Computed values

PET-OMat-S (machine-learned potential) run on IrNiCu5 (Cm) finished: lowest zone-centre optic mode frequency (negative when imaginary) = 83.83 cm-1
rVV10 run on C4H10N2O4 (P2_12_12_1), biaxially strained by -1.5% in the (001) plane, cell otherwise fixed finished: hole conductivity effective mass (directional harmonic mean) = 4.369 m_e, elastic strain energy = 0.863 meV atom⁻¹, half-trace of the in-plane stress tensor (compression negative) = -1.214 GPa